Computed values

orthorhombic Ag₂In (Pmm2, no. 25), +2.4% biaxial strain in the (100) plane
functional: PBE+D3
electronic density of states near the Fermi level (within about 0.4 eV): 0.283 states/eV per atom
mean biaxial stress (tension positive): 2.083 GPa